compound & symmetry & system & theory & shortest Mo–Te bond length, q = +2 [angstrom] & displacement of Mo from the lattice site in charge state +2 [angstrom] & shortest Mo–Te bond length, q = +1 [angstrom] & displacement of Mo from the lattice site in charge state +1 [angstrom] & shortest Mo–Te bond length, q = 0 [angstrom] & displacement of Mo from the lattice site in charge state 0 [angstrom] \\
\hline
CdMg3Te4 & P-43m, cubic & Mo substitutional on Mg, ordered alloy & HSE06 hybrid DFT & 2.64 & 0.01 & 2.69 & 0.12 & 2.78 & 0.08 \\